DFT results

r²SCAN+rVV10//rev-vdW-DF2 gives Ti(CH3)Cl3(ads) → Ti(CH3)Cl2(ads) + Cl(ads) on C54 TiSi2(111) (Si termination, CH3 precoverage 8.8 nm⁻²) (1.36 nm² cell) (remark: the same calculation in rev-vdW-DF2 missed its lab check on clean surfaces' barriers; the surface itself rearranges; an adsorbed state may be short-lived; it may split as it lands; the barrier may be too high, as the path starts above the reactants' lowest state; the layer rearranges into a higher form than its reference, and a lower one may exist; may include a further rebuilding of the surface) an activation barrier from the adsorbed reactant of 2.00 eV.
r²SCAN+rVV10//rev-vdW-DF2 gives the reaction Hf(NH2)CpCl2* → Hf(NH2)Cl2* + (Cp)* on Hf/N-terminated HfN(100) (remark: the same calculation in rev-vdW-DF2 missed its lab check; close to its periodic image, so may depend on the cell's size) an activation barrier from the adsorbed reactant of 0.84 eV.
r²SCAN+rVV10//rev-vdW-DF2 predicts that the reaction Ni(CH2CHCH2)(Cp)* → Ni(CH2CHCH)(Cp)* + H* on Al/Ni-terminated NiAl(110) precovered with 2.1 CH3CH(CH2)CH3 per nm² (0.94 nm² cell) (remark: the same calculation in rev-vdW-DF2 missed its lab check on clean surfaces' barriers) has an activation barrier from the adsorbed reactant of 1.00 eV, an energy of the transition state relative to the gas-phase reactant of 0.16 eV and an energy of the transition state less that on the clean surface, both relative to the gas of -0.07 eV.
RPBE//rev-vdW-DF2 predicts that N2H4* → NH2NH* + H* on Rh(111) at a MeCp precoverage of 1.9 nm⁻² (1.57 nm² cell) has an activation barrier from the adsorbed reactant of 1.02 eV and a reverse activation barrier from the separately adsorbed products of 1.05 eV.
optB88-vdW//rev-vdW-DF2 gives the bond-breaking step CH3C(CH2)(CH3)N* → CH3C(CH2)CH3* + N* on boron-precovered molybdenum (110), 23.2 B nm⁻² (1.12 nm² cell) (remark: the same calculation in rev-vdW-DF2 missed its lab check on clean surfaces' barriers) an activation barrier from the adsorbed reactant of 1.05 eV, a reverse activation barrier from the separately adsorbed products of 1.33 eV and an energy of the transition state less that on the clean surface, both relative to the gas of 0.66 eV.
optB88-vdW//rev-vdW-DF2 gives the reaction Ru(C2H5)Cp(CO)2* → Ru(CH3CH)Cp(CO)2* + H* on Ru(10-15) precovered with 1.8 (Cp) per nm² (1.69 nm² cell) (remark: the same calculation in rev-vdW-DF2 missed its lab check on clean surfaces' barriers; the barrier may be far too high, as the path may not begin at the reactant's lowest pose) an activation barrier from the adsorbed reactant of 0.55 eV and an energy of the transition state relative to the gas-phase reactant of -2.64 eV.
rev-vdW-DF2 gives CH2CN(a) → CHCN(a) + H(a) on RuAl(110)-Al/Ru (remark: this method missed its lab check) an activation barrier from the adsorbed reactant of 0.86 eV.
optB88-vdW//rev-vdW-DF2 gives the reaction WH2Cp2* → WH2(Cp)* + (Cp)* on W(110) (remark: the same calculation in rev-vdW-DF2 missed its lab check; an adsorbate's ring lies on the surface, and has nearly left its metal; the barrier may be too low, as DFT didn't follow the whole path; the barrier may be far too high, as the path may not begin at the reactant's lowest pose; it probably has a faster way to split) an activation barrier from the adsorbed reactant of 0.52 eV.
optB88-vdW//rev-vdW-DF2 gives H2* dissociation to 2 H* on CO/Ir(111) at a coverage of 7.8 CO/nm² (1.03 nm² cell) (remark: the same calculation in rev-vdW-DF2 missed its lab check on clean surfaces' barriers; DFT didn't follow the whole path) an activation barrier from the adsorbed reactant of 0.21 eV, a reverse activation barrier from the separately adsorbed products of 0.82 eV and an energy of the transition state relative to the gas-phase reactant of 0.13 eV.
rev-vdW-DF2 gives the elementary step SiH3Cl(ads) → SiH3(ads) + Cl(ads) on CsCl-structured RuSi(110) terminated by both Ru and Si, at CO precoverage of 6.2 nm⁻² (0.97 nm² cell) (remark: this method missed its lab check on clean surfaces' barriers; it may split as it lands) an activation barrier from the adsorbed reactant of 0.80 eV.
RPBE//rev-vdW-DF2 gives the reaction Co(tmeda)Cl2* → Co(CH3N(CH2)CH2CH2N(CH3)CH3)Cl2* + H* on Co/Si-terminated CoSi(100) precovered with 2.6 N(CH3)2 per nm² (1.56 nm² cell, tmeda: tetramethylethylenediamine) (remark: an adsorbed state may be short-lived; the barrier may be far too high, as the path may not begin at the reactant's lowest pose; the reactant is unbound in this method, so this means little) an activation barrier from the adsorbed reactant of 1.69 eV.
optB88-vdW//rev-vdW-DF2 gives the reaction ScCp2Cl* → ScCpCl* + (Cp)* on Sc/Si-terminated ScSi(010) (axes c < a < b) (remark: the same calculation in rev-vdW-DF2 missed its lab check; DFT didn't follow the whole path) an activation barrier from the adsorbed reactant of 0.32 eV and an energy of the transition state relative to the gas-phase reactant of -2.26 eV.
optB88-vdW//rev-vdW-DF2 gives the reaction Al(hfac)Cl* → Al(hfac)* + Cl* on Al/Cu-terminated θ-CuAl2(101) (hfac: hexafluoroacetylacetonate) (remark: the same calculation in rev-vdW-DF2 missed its lab check) an activation barrier from the adsorbed reactant of 0.61 eV.
optB88-vdW//rev-vdW-DF2 predicts that the Al(C2H5)2I* → Al(C2H5)2* + I* step on the (001) face of Al/Cu-terminated η2-CuAl, indexed with b < c < a (remark: the same calculation in rev-vdW-DF2 missed its lab check; the saddle has no imaginary mode on a rigid slab) has an activation barrier from the adsorbed reactant of 0.39 eV and an energy of the transition state relative to the gas-phase reactant of -1.59 eV.
rev-vdW-DF2 predicts that the splitting of surface-bound Ni(CH2CHCH2)2 into surface-bound Ni(CH2CHCH2)(CH2CHCH) and H on the Ni/Si-terminated (111) face of NiSi already carrying 5.2 adsorbed iodine atoms per square nanometer (1.16 nm² cell) (remark: this method missed its lab check on clean surfaces' barriers; the layer rearranges into a higher form than its reference, and a lower one may exist) has an activation barrier from the adsorbed reactant of 1.04 eV, an energy of the transition state relative to the gas-phase reactant of 0.05 eV and an energy of the transition state less that on the clean surface, both relative to the gas of 2.04 eV.
r²SCAN+rVV10//rev-vdW-DF2 predicts that the reaction CH3CCCHCCHCH* → CHCHCCHC* + CH3C* on Co/Si-terminated CoSi2(110) (remark: the same calculation in rev-vdW-DF2 missed its lab check) has an activation barrier from the adsorbed reactant of 1.11 eV.